First-principles data

compound; symmetry; system; theory; theoretical bandgap [eV]
GaCo3; Pm-3m; (001) biaxial strain, ε = -2%; PBEsol; 0.00